Simulation summary

When CrRh5 (P4/mmm) (-2.4% uniaxial strain parallel to [100]) is calculated with LDA, the electronic density of states near the Fermi level (within about 0.2 eV) is 1.157 states/eV per atom.
We ran TPSS on Co5Cu (P2/m) (biaxial ε_∥ = +1.5%, (010) plane) and found that its electronic density of states near the Fermi level (within about 0.2 eV) is 0.986 states/eV per atom, its near-E_F spin polarization is -69.36 % and its maximum spin magnetic moment on a single atom is 1.676 μB.